DFT results

Within DD-PBE0, one N atom replacing one O atom in a-InGaZnO₄ at a reduced density of 4.75 g/cm³ (on O site, pre-defect bond distances to Ga/Zn/Zn = 1.80/1.91/2.10 Å) (remark: a learned potential made the glass; not checked against measurements, and a related check on crystals missed; one site in one model) is found to have an energy of the oxygen vacancy filling reaction with half a molecule of N₂ (defect charge 0 unfilled and -1 filled, Fermi level at the conduction band minimum, negative if favoured) of 0.05 eV and an energy of the oxygen vacancy filling reaction with half a molecule of N₂ (defect charge +2 unfilled and -1 filled, Fermi level at the conduction band minimum, negative if favoured) of -3.27 eV. F occupying the oxygen site in amorphous 3:1:2 In-Ga-Zn oxide (in place of an O atom that was bonded to four In atoms at 2.08, 2.16, 2.20 and 2.28 Å) was studied in DFT-HSE06 (remark: a learned potential made the glass; not checked against measurements; one site in one model), where its energy of the oxygen vacancy filling reaction with half a molecule of F₂ (defect charge 0 unfilled and +1 filled, Fermi level at the conduction band minimum, negative if favoured) equals -3.97 eV and its energy of the oxygen vacancy filling reaction with half a molecule of F₂ (defect charge +2 unfilled and +1 filled, Fermi level at the conduction band minimum, negative if favoured) equals -4.65 eV. N occupying the oxygen site in amorphous 2:3:1 In-Ga-Zn oxide (O site, originally CN = 4 with r(Ga–O) = 1.86, 2.06 Å and r(In–O) = 2.20, 2.23 Å) was studied in DFT-r2SCAN (remark: a learned potential made the glass; not checked against measurements, and a related check on crystals missed; one site in one model), where its energy of the oxygen vacancy filling reaction with half a molecule of N₂ (defect charge 0 unfilled and -1 filled, Fermi level at the conduction band minimum, negative if favoured) equals -0.78 eV and its energy of the oxygen vacancy filling reaction with half a molecule of N₂ (defect charge +2 unfilled and -1 filled, Fermi level at the conduction band minimum, negative if favoured) equals -0.60 eV. F on O's site in amorphous In-Ga-Zn oxide (In:Ga:Zn = 1:3:2) (at an O site originally bonded to Ga at 1.86 Å, Ga at 1.89 Å, In at 2.19 Å) was studied in DD-PBE0 (remark: a learned potential made the glass; not checked against measurements; one site in one model), where its energy of the oxygen vacancy filling reaction with half a molecule of F₂ (defect charge 0 unfilled and +1 filled, Fermi level at the conduction band minimum, negative if favoured) equals -3.82 eV and its energy of the oxygen vacancy filling reaction with half a molecule of F₂ (defect charge +2 unfilled and +1 filled, Fermi level at the conduction band minimum, negative if favoured) equals -5.73 eV. N on O's site in amorphous In-Ga oxide (In:Ga = 1:5) (at an O site originally bonded to Ga at 1.83 Å, Ga at 1.85 Å, In at 2.13 Å) was studied in DFT-HSE06 (remark: a learned potential made the glass; not checked against measurements, and a related check on crystals missed; one site in one model), where its energy of the oxygen vacancy filling reaction with half a molecule of N₂ (defect charge 0 unfilled and -1 filled, Fermi level at the conduction band minimum, negative if favoured) equals -0.56 eV and its energy of the oxygen vacancy filling reaction with half a molecule of N₂ (defect charge +2 unfilled and -1 filled, Fermi level at the conduction band minimum, negative if favoured) equals -2.74 eV. N on O's site in amorphous In-Ga-Zn oxide (In:Ga:Zn = 2:1:3) (at an O site originally bonded to In at 2.05 Å, Zn at 2.16 Å, In at 2.28 Å, In at 2.29 Å) was studied in HISS (remark: a learned potential made the glass; not checked against measurements, and a related check on crystals missed; one site in one model), where its energy of the oxygen vacancy filling reaction with half a molecule of N₂ (defect charge 0 unfilled and -1 filled, Fermi level at the conduction band minimum, negative if favoured) equals 0.50 eV and its energy of the oxygen vacancy filling reaction with half a molecule of N₂ (defect charge +2 unfilled and -1 filled, Fermi level at the conduction band minimum, negative if favoured) equals 0.56 eV. Within DFT-r2SCAN, Cl occupying the oxygen site in amorphous 1:4:1 In-Ga-Zn oxide (O site originally coordinated by Ga (1.82 Å), Zn (1.96 Å) and In (2.08 Å)) (remark: a learned potential made the glass; not checked against measurements; one site in one model) is found to have an energy of the oxygen vacancy filling reaction with half a molecule of Cl₂ (defect charge 0 unfilled and +1 filled, Fermi level at the conduction band minimum, negative if favoured) of -1.66 eV and an energy of the oxygen vacancy filling reaction with half a molecule of Cl₂ (defect charge +2 unfilled and +1 filled, Fermi level at the conduction band minimum, negative if favoured) of -2.89 eV. substitutional F at the O site in amorphous Ga₂O₃ (mean value over the sites) was studied in HISS (remark: a learned potential made the glass; not checked against measurements), where its energy of the oxygen vacancy filling reaction with half a molecule of F₂ (defect charge 0 unfilled and +1 filled, Fermi level at the conduction band minimum, negative if favoured) equals -3.50 eV and its energy of the oxygen vacancy filling reaction with half a molecule of F₂ (defect charge +2 unfilled and +1 filled, Fermi level at the conduction band minimum, negative if favoured) equals -5.91 eV. Within DD-PBE0, nitrogen incorporated in place of oxygen in an amorphous Ga-Zn-O network (Ga-to-Zn ratio of 1 to 5) (O site, first coordination shell in the undefected structure: 2 Ga (1.80, 1.82 Å) + 1 Zn (1.96 Å)) (remark: a learned potential made the glass; not checked against measurements, and a related check on crystals missed; one site in one model) is found to have an energy of the oxygen vacancy filling reaction with half a molecule of N₂ (defect charge 0 unfilled and -1 filled, Fermi level at the conduction band minimum, negative if favoured) of -0.12 eV and an energy of the oxygen vacancy filling reaction with half a molecule of N₂ (defect charge +2 unfilled and -1 filled, Fermi level at the conduction band minimum, negative if favoured) of -2.69 eV. fluorine incorporated in place of oxygen in an amorphous In-Ga-O network (In-to-Ga ratio of 3 to 1) (mean value over the sites) was studied in HSE06 (relaxed in HSE06) (remark: a learned potential made the glass; not checked against measurements), where its energy of the oxygen vacancy filling reaction with half a molecule of F₂ (defect charge +2 unfilled and +1 filled, Fermi level at the conduction band minimum, negative if favoured) equals -4.01 eV. Within DD-PBE0, N occupying the oxygen site in amorphous 3:2:1 In-Ga-Zn oxide (O site, originally CN = 4 with r(Ga–O) = 1.98, 2.11 Å and r(In–O) = 2.12, 2.19 Å) (remark: a learned potential made the glass; not checked against measurements, and a related check on crystals missed; one site in one model) is found to have an energy of the oxygen vacancy filling reaction with half a molecule of N₂ (defect charge 0 unfilled and -1 filled, Fermi level at the conduction band minimum, negative if favoured) of 0.03 eV and an energy of the oxygen vacancy filling reaction with half a molecule of N₂ (defect charge +2 unfilled and -1 filled, Fermi level at the conduction band minimum, negative if favoured) of -0.79 eV. F occupying the oxygen site in amorphous 4:1:1 In-Ga-Zn oxide (mean value over the sites) was studied in DD-PBE0 (remark: a learned potential made the glass; not checked against measurements; the sites that gave a value needn't be typical), where its energy of the oxygen vacancy filling reaction with half a molecule of F₂ (defect charge 0 unfilled and +1 filled, Fermi level at the conduction band minimum, negative if favoured) equals -4.43 eV and its energy of the oxygen vacancy filling reaction with half a molecule of F₂ (defect charge +2 unfilled and +1 filled, Fermi level at the conduction band minimum, negative if favoured) equals -4.35 eV. Within DFT-r2SCAN, chlorine incorporated in place of oxygen in an amorphous Ga-Zn-O network (Ga-to-Zn ratio of 1 to 1) (O site, first coordination shell in the undefected structure: 2 Ga (1.83, 1.88 Å) + 1 Zn (1.99 Å)) (remark: a learned potential made the glass; not checked against measurements; one site in one model; includes a lasting rearrangement of the glass) is found to have an energy of the oxygen vacancy filling reaction with half a molecule of Cl₂ (defect charge 0 unfilled and +1 filled, Fermi level at the conduction band minimum, negative if favoured) of -2.12 eV and an energy of the oxygen vacancy filling reaction with half a molecule of Cl₂ (defect charge +2 unfilled and +1 filled, Fermi level at the conduction band minimum, negative if favoured) of -2.97 eV. Within DFT-HSE06, F occupying the oxygen site in amorphous 1:1:2 In-Ga-Zn oxide (average over 3 sites with 2 In and 2 Zn in the first shell of the replaced oxygen) (remark: a learned potential made the glass; not checked against measurements) is found to have an energy of the oxygen vacancy filling reaction with half a molecule of F₂ (defect charge +2 unfilled and +1 filled, Fermi level at the conduction band minimum, negative if favoured) of -5.01 eV.